{"compound": "TaSe3", "space_group": "#11", "method": "optB86b-vdW", "exfoliation energy [meV/Å²]": 28.2}
{"compound": "GaSiAsSe", "space_group": "#160", "method": "vdW-DF3-opt2", "exfoliation energy [meV/Å²]": 16.6}